Ag1 Cu1 Mg1 S4 Ti1 [I-4, no. 82] was studied in AM05, where its mean electron mass equals 0.93 m_e.
Within LDA, RbAlPH [P63mc] is found to have a mean electron mass of 0.45 m_e.
Cs2 Rb2 Se1 Te1 [Imma, no. 74] was studied in TASK, where its mean electron mass equals 0.39 m_e.
Sr2CaV2O8 [Cm] was studied in vdW-DF3-opt2 (remark: doubtful), where its mean electron mass equals 2.04 m_e.
A sheet of Pt2 Se5 Te1 Zr1 [Cm, no. 8] (2 layers) was studied in rVV10, where its mean electron mass equals 0.59 m_e.
RaSrCdSb2 [Cmc21] was studied in r2SCAN, where its mean electron mass equals 0.28 m_e.
Within LDA+U, FrMnBr3 [P63/mmc] (remark: not the ground state) is found to have a mean electron mass of 1.22 m_e.
Within r2SCAN, Br3 Cl3 K2 S1 [Fmm2, no. 42] is found to have a mean electron mass of 0.43 m_e.
A sheet of In1 S3 Sc1 [P21/m, no. 11] (2 layers) was studied in r²SCAN+D3(BJ), where its mean electron mass equals 0.71 m_e.
Al1 Ga1 O6 Sc2 [R-3, no. 148] was studied in r2SCAN (remark: doubtful), where its mean electron mass equals 5.12 m_e.
Ga4 S2 Se1 Te1 [Pm, no. 6] was studied in r²SCAN+D3(BJ), where its mean electron mass equals 0.30 m_e.
Within LDA, a sheet of CaSb2F12 [C2] (1 layer) is found to have a mean electron mass of 0.97 m_e.